At the transition-state theory on rev-vdW-DF2//r2SCAN+rVV10 level, the reaction F* + MoCl5 → Cl* + MoFCl4 on TiN(111) surface with 1 ML of F at the lattice positions of the next N layer (0.93 nm² slab cell, gas phase at 10 Pa) (remark: this method missed its lab check on sticking probabilities; an approximate top, which may be no true saddle; with estimated vibrations) shows an Arrhenius activation energy of the reaction from the adsorbed state at 250 °C of 1.21 eV, a log10(k/s⁻¹) from the adsorbed state at 250 °C of 0.1, a log10 of the reverse rate constant in s⁻¹ at 250 °C of 1.2 and a log10 of the reaction probability at 250 °C of -12.5.
At the r2SCAN+rVV10 level, the reaction [C6H5N]H* + Ru(EtCp)2 → [C6H5N]Ru(EtCp)* + EtCpH (Ru(EtCp)2 = bis(ethylcyclopentadienyl)ruthenium) at a full inhibitor layer of aniline (bound by aniline → C6H6N* + H*; 2.7 per nm²), less one molecule per cell, on unpassivated a-Al2O3 slab without adsorbates (1.11 nm² surface unit cell) (remark: one patch of a glass that a learned potential made) shows a QTAIM charge of the reacting N atom at the transition state of -1.49 e, a QTAIM charge of the reacting H atom at the transition state of 0.30 e, a QTAIM charge of the reacting Ru atom at the transition state of 0.78 e and a QTAIM charge of the reacting C atom at the transition state of -0.18 e.
According to transition-state theory on r2SCAN+rVV10, the reaction [C6H6N]* + RuCpEt(CO)2 → Et* + [C6H6N]Ru(C5H5)(CO)2 (RuCpEt(CO)2 = dicarbonyl(cyclopentadienyl)(ethyl)ruthenium) at a full inhibitor layer of aniline (bound by aniline → C6H6N* + ½ H2; 5.4 per nm²), less one molecule per cell, on bare Cu(111) (1.48 nm² cell, gas at 10 Pa) (remark: not checked against measurements; a lower path may exist; a surface atom is drawn up, over an unknown barrier; from a constrained structure, not a true saddle; the final products' energy is unknown; with estimated vibrations) has a log10 of the site-normalised net rate (s⁻¹) at 150 °C, parallel reactions not considered of -48.5, a log10 of the site-normalised net rate (s⁻¹) at 250 °C, parallel reactions not considered of -39.6 and a log10 of the site-normalised net rate (s⁻¹) at 350 °C, parallel reactions not considered of -33.5.
According to r2SCAN+rVV10, the reaction O-[C3H9Si]* + Ir(MeCp)(chd) → O-Ir(chd)* + [C3H9Si]MeCp (Ir(MeCp)(chd) = (1,3-cyclohexadiene)(methylcyclopentadienyl)iridium) at a full inhibitor layer of (dimethylamino)trimethylsilane (bound by SiMe3(NMe2) + H* → SiC3H9* + C2H7N; 0.7 per nm²) on methylated a-SiO2 slab modeling SiOCH, bearing 2.8 Si-CH3 groups and 1.4 OH groups per nm² (1.45 nm² surface unit cell) (remark: one patch of a glass that a learned potential made; the slab may have a lower form) has a r‡(Si–C) for the reacting atoms of 1.99 Å, a r‡(Ir–O) for the reacting atoms of 2.96 Å, a r‡(Si–O) for the reacting atoms of 2.30 Å, a shortest of 5 reacting Ir–C distances in the TS geometry of 2.17 Å and a maximum reacting Ir-C separation at the transition state among 5 of 2.55 Å.
According to optB88-vdW//r2SCAN+rVV10, the reaction [C4H10O3P]* + Ru(tmm)(CO)3 → [C4H10O3P]Ru(tmm)(CO)2* + CO (Ru(tmm)(CO)3 = tricarbonyl(trimethylenemethane)ruthenium) at a full inhibitor layer of butylphosphonic acid (bound by BuPO3H2 + OH* → PC4H10O3* + H2O; 3.4 per nm²), less one molecule per cell, on amorphous MoO3 with 4.1 OH/nm² (model of the native oxide on Mo) (1.46 nm² surface unit cell) (remark: not checked against measurements; its electronic state is in doubt; may be too low, as electrons probably enter the slab's coarsely sampled conduction band; one patch of a glass that a learned potential made; the reference layer relaxed to a lower form) has an adsorbed-product state energy with respect to the isolated reactants of 0.49 eV and a ΔE_r for non-interacting reactants going to non-interacting products of 0.79 eV.
At the transition-state theory on optB88-vdW//r2SCAN+rVV10 level, the reaction Zr(NMe2)4 → Zr(NMe2)3* + NMe2* (Zr(NMe2)4 = tetrakis(dimethylamido)zirconium) at a full inhibitor layer of butanethiol (bound by BuSH → C4H9S* + ½ H2; 6.1 per nm²) on bare W(110) (1.48 nm² cell, gas at 10 Pa) (remark: not checked against measurements; a surface atom is drawn up, over an unknown barrier; from a constrained structure, not a true saddle; with estimated vibrations) shows a log10(k/s⁻¹) from the adsorbed state at 250 °C of -72.7.
According to transition-state theory on optB88-vdW//r2SCAN+rVV10, the reaction C5H9O* → C4H9* + CO* at a full inhibitor layer of pivalic acid (bound by tBuCOOH → C5H9O* + O* + ½ H2; 2.6 per nm²) on bare Mo(110) surface (1.54 nm² surface unit cell) (remark: r2SCAN+rVV10 missed its lab check on layers' densities and losses; the products may lie far above their lowest places; with estimated vibrations) has a log10 of the reverse rate constant in s⁻¹ at 250 °C of 11.9.
According to transition-state theory on rev-vdW-DF2//r2SCAN+rVV10 (no better than guessing on published processes), the initial uptake of bis(tert-butylimido)bis(dimethylamido)molybdenum with no inhibitor on TiN(111) having a complete layer of O at the next N positions with H on one O in three, as against amorphous SiO2 with 4.1 OH/nm² (precursor pressure at the surface 10 Pa) (remark: this method missed its lab check on sticking probabilities; first steps on ideal surfaces, not a film's selectivity; one patch of a glass that a learned potential made; the slab has a lower form; this approach missed its lab check on selectivity; uptake on SiO2 may be too high; uptake on oxidised TiN may be too high) has a log10 of the uptake rate on oxidised TiN over that on SiO2 at 150 °C of 0.0, a log10 of the uptake rate on oxidised TiN over that on SiO2 at 250 °C of 0.0 and a log10 of the uptake rate on oxidised TiN over that on SiO2 at 350 °C of 0.0.